First-principles data

* dissociation of adsorbed SiF3I into adsorbed SiF2I and F on Mo/Si-terminated tetragonal MoSi2(110): RPBE//rev-vdW-DF2 (remark: not checked against measurements) reaction energy (each species adsorbed separately) -0.74 eV
* baddeleyite-type HfO2, defect pair of a C-on-O substitution and a S-on-O substitution (CO–SO), charge -1, spin 1/2, on the O site with 4 Hf at a mean 2.20 Å and the O site with 3 Hf at a mean 2.08 Å, about C1 symmetry, nucleus: S with 4 Hf at 2.37 to 3.02 Å, 1 C at 2.39 Å and 1 O at 2.70 Å, part of the defect, 2.39 Å from the atom with the most spin: DD-PBE0 on HSE06 geometries (remark: this charge is never the stable one; the isotropic part lacks core polarization) isotropic ³³S hyperfine coupling a 55.3 MHz, axial ³³S hyperfine coupling b (A∥ = a + 2b) 19.9 MHz